r²SCAN predicts that Hf on Al's site next to interstitial H in theta-Al2O3 (C2/m) (charge -2, Cs symmetry, atom: the defect's H, with 2 Al, 1 Hf and 1 O as neighbours) has a highest local vibrational mode (LVM) frequency with only this atom allowed to move of 1680 cm^-1, an Einstein-oscillator wavenumber ν̃_E for one atom vibrating along its second-stiffest axis in an otherwise rigid lattice of 1477 cm^-1 and an Einstein wavenumber along the softest principal axis (all other atoms fixed) of 1266 cm^-1.
r²SCAN predicts that the B-Ca pair (B_Al–Ca_Al) in wurtzite aluminium nitride (charge +1, C1 symmetry, atom: the defect's B, with 3 N as neighbours) has a highest local vibrational mode (LVM) frequency with only this atom allowed to move of 938 cm^-1, an Einstein-oscillator wavenumber ν̃_E for one atom vibrating along its second-stiffest axis in an otherwise rigid lattice of 793 cm^-1 and an Einstein wavenumber along the softest principal axis (all other atoms fixed) of 649 cm^-1.
HSE06 at r²SCAN's lattice predicts that the Si-vacancy pair (Si_Zr–Va_O) in monoclinic zirconium(IV) oxide (P2_1/c, no. 14) (charge -1, at a 3-fold site of O, C1 symmetry, atom: the defect's Si, with 2 O and 1 Zr as neighbours) has a highest local vibrational mode (LVM) frequency with only this atom allowed to move of 492 cm^-1.
r²SCAN gives the N-N pair (N_O–N_O) in cubic yttrium sesquioxide (charge +4, C1 symmetry, atom: the other of the defect's two N, with 1 N and 4 Y as neighbours) a highest local vibrational mode (LVM) frequency with only this atom allowed to move of 1530 cm^-1, an Einstein-oscillator wavenumber ν̃_E for one atom vibrating along its second-stiffest axis in an otherwise rigid lattice of 385 cm^-1 and an Einstein wavenumber along the softest principal axis (all other atoms fixed) of 171 cm^-1.
PBEsol at r²SCAN's lattice predicts that an O substitutional (O_C) in cubic diamond (carbon) (charge -2, Cs but nearly C2v symmetry, atom: the defect's O, with 2 C as neighbours) has a highest local vibrational mode (LVM) frequency with only this atom allowed to move of 926 cm^-1.
PBEsol at r²SCAN's lattice predicts that the N-vacancy pair (N_C–Va_C) in 3C-carborundum (F-43m, no. 216) (3C polytype, charge -1, Cs symmetry, atom: the defect's N, with 3 Si as neighbours) has a highest local vibrational mode (LVM) frequency with only this atom allowed to move of 694 cm^-1.
r²SCAN gives C on B's site next to C on N's site in h-BN (P63/mmc) (at the measured lattice, charge -1, C2v symmetry, atom: the other of the defect's two C, with 1 C and 2 B as neighbours) a highest local vibrational mode (LVM) frequency with only this atom allowed to move of 1173 cm^-1, an Einstein-oscillator wavenumber ν̃_E for one atom vibrating along its second-stiffest axis in an otherwise rigid lattice of 1161 cm^-1 and an Einstein wavenumber along the softest principal axis (all other atoms fixed) of 410 cm^-1.